Simulation summary

a free-standing (011) film of 8 cation layers cut from polar orthorhombic (Pca21) HfO2, polar axis c, with 3 NH3 taken up on each face per 37 Å² cell / r2SCAN+rVV10 (remark: not checked against measurements) / effective coordination number in cation layer 7 (counted from the polarization's positive face) 6.6 / effective coordination number in cation layer 8 (counted from the polarization's positive face) 6.8
clean Mo(110) surface, O atom (bonded to C, and to 3 Mo of the surface) of intact adsorbed acetic acid, coverage 0.89 per nm² / r2SCAN+rVV10 / bond length O-C 1.45 Å / shortest bond length O-Mo (to the surface) 2.13 Å / longest bond length O-Mo (to the surface) 2.33 Å / height above the adsorbate-free surface's top heavy atom 1.4 Å
amorphous SiO2 with 4.1 OH per nm², reaction O-[C4H12NSi]* + Ru(EtCp)2 → O-Ru(EtCp)* + [C4H12NSi]EtCp (Ru(EtCp)2 = bis(ethylcyclopentadienyl)ruthenium) at a full inhibitor layer of bis(dimethylamino)dimethylsilane (bound by SiMe2(NMe2)2 + H* → SiC4H12N* + C2H7N; 2.1 per nm²), less one molecule per cell,, 1.45 nm² cell, gas at 10 Pa / transition-state theory on HSE06-D3(BJ)//r2SCAN+rVV10 (remark: not checked against measurements; a higher saddle may lie on the way; an unconfirmed saddle; one patch of a glass that a learned potential made; the reference layer relaxed to a lower form; the slab has a lower form; with estimated vibrations) / log10 of the rate constant of the reaction from the adsorbed state in s⁻¹ (250 °C) -30.3
a-InGaZnO4 (cooling rate 3 K/ps), Zn atom (bonded to 4 O; 2.68 Å from the defect) at an O vacancy (charge +2; the missing O was bonded to 2 Ga and 1 Zn; nearest metals Ga at 1.9 Å, Ga at 2.0 Å, Zn at 2.7 Å, Zn at 2.8 Å and Zn at 3.2 Å) / r²SCAN (remark: such values missed their lab check; a learned potential made the glass) / quadrupole coupling C_Q of ⁶⁷Zn 29.4 MHz / field-gradient asymmetry η 0.48
Ta at the Σ11 [1-10] symmetric tilt grain boundary with (113) boundary plane in fcc Rh, substituting for Rh, 1.19 solute atoms per nm² / PBEsol + Landauer transport (remark: the same calculation in r2SCAN missed its lab check on pure metals' clean boundaries; the solute hardly binds there; the solute's site lies off the boundary plane; may not be converged) / specific resistance added to the clean boundary's 0.046 fΩ m² / specific resistance 0.247 fΩ m² / mean electron reflection probability 36.7 % / Landauer conductance per area 1.486 ×10¹⁵ S/m²
c-indium sesquioxide, pair made of a substitutional gallium impurity at the indium site and interstitial oxygen, charge 0, on the In site with 6 O at 2.13 to 2.23 Å, atom: In with 7 O at 2.15 to 2.27 Å, 2.3 Å from the defect / HSE06 ΔSCF on r2SCAN geometries (remark: such values missed their lab check, which had only other elements) / core-level In 3d binding-energy shift (relative to the same site in the perfect crystal) 0.01 eV / core-level In 3d binding-energy shift (relative to the mean over In's sites in the perfect crystal) 0.03 eV
Si (elemental silicon) (Fd-3m, #227), in uniaxial strain normal to (100), lateral lattice held / RPBE / true tensile stress (at 1.2% tensile strain) 1.77 GPa / true tensile stress (at 3% tensile strain) 4.35 GPa / true tensile stress (at 6% tensile strain) 8.42 GPa / true tensile stress (at 9% tensile strain) 12.2 GPa / true tensile stress (at 12% tensile strain) 15.6 GPa / true tensile stress (at 15% tensile strain) 18.6 GPa
Ga2O3 (amorphous), Ga atom (with a share of the trapped electrons; neighbours O at 1.92, 1.94 and 1.97 Å; nearest metal Ga at 2.87 Å; 1.43 Å from the defect) at an O vacancy (charge 0; the missing O was bonded to 4 Ga; nearest metals Ga at 1.4 Å, Ga at 2.0 Å, Ga at 2.1 Å, Ga at 2.2 Å and Ga at 3.4 Å) / HSE06 ΔSCF on r2SCAN geometries (remark: not checked against measurements; a learned potential made the glass) / core-level Ga 2p binding-energy shift (relative to its element's mean in the defect-free film) -1.01 eV
clean Ru(0001) surface, reaction Ru(tmm)(CO)3 → C7H5O3Ru* + H* (by C-H scission; Ru(tmm)(CO)3 = tricarbonyl(trimethylenemethane)ruthenium) at a full inhibitor layer of C6H6 (bound by C6H6 → C6H6*; 2.5 per nm²), 1.57 nm² cell, gas at 10 Pa / transition-state theory on r2SCAN+rVV10 (remark: not checked against measurements; an inhibitor lifts off the surface, over an unknown barrier; from a constrained structure, not a true saddle; includes a rearrangement of the surface; the inhibitors move aside, over an unknown barrier; the top may be a constrained point on the way into the layer; with estimated vibrations) / Arrhenius activation energy of the reaction from the adsorbed state (250 °C) 1.28 eV / log10 of the prefactor of the reaction from the adsorbed state in s⁻¹ (250 °C) 12.1 / log10 of the rate constant of the reaction from the adsorbed state in s⁻¹ (250 °C) -0.3 / log10 of the reverse rate constant in s⁻¹ (250 °C) -19.1 / log10 of the reaction probability per collision (250 °C) -13.7
the gas-phase dissociative ionization e⁻ + In(vinyl) → In + C2H3⁺ + 2 e⁻ / B2GP-PLYP-D3(BJ)//ωB97X-D3(BJ) (remark: not checked against measurements) / thermochemical threshold energy at 0 K 11.20 eV
AlH(CH3)2Cl(ads) + Ti(CH3)Cl2(ads) → Al(CH3)2Cl(ads) + TiH(CH3)Cl2(ads) on Al-terminated γ-TiAl(110) / harmonic transition-state theory on RPBE//rev-vdW-DF2 (remark: the saddle is only one stage's, and another may be higher; the barrier may be far too high, as the path may not begin at the reactant's lowest pose; the path may not begin at the reactant's pose; DFT didn't follow the whole path) / log10 of the backward rate constant in s⁻¹ (300 °C, per site at unit coverages) 1.9
B2 PdAl (Pm-3m), (110) top surface, current along [001], single crystal with fully diffuse surfaces / r2SCAN + a Boltzmann size-effect model (remark: not checked against measurements; its bulk resistivity comes from a calculation that missed its lab check) / thin-film resistivity at 295 K (5 nm thick) 14.7 μΩ cm / thin-film resistivity at 295 K (10 nm thick) 11.5 μΩ cm / thin-film resistivity at 295 K (20 nm thick) 9.55 μΩ cm
wurtzite-type ZnO with cadmium substituted on 16.7% of the cation sites, stress-free, one quasi-random Zn40Cd8O48 cell, lowest unconstrained path found for polarization reversal in 48 formula units / HSE06 on r2SCAN+rVV10 geometries (remark: not checked against measurements) / switching barrier 50.5 meV per formula unit
gas-phase reaction MoO2(acac)2 → MoO(acac)2 + O, acac: acetylacetonate / rev-vdW-DF2//PBE0-D3(BJ) (remark: not checked against measurements; a ground state's spin is unsure) / reaction enthalpy at 298 K 616.6 kJ/mol